Calculated properties

Formula, Symmetry, System, Functional, Result
GdFe2B2, I4/mmm, "neutral point defect Gd_Fe, supercell size: 25 atoms, reference: pure elements", PBEsol, E_f 4.49 eV
AgCd2GaSe4, I-42m, "Sb substituting for Se, 1 in 16", r2SCAN, a 6.110 Å; c-axis length 11.65 Å; mean dopant–neighbour distance over the 4 closest atoms 2.713 Å; relative change in mean atomic volume 1.262 %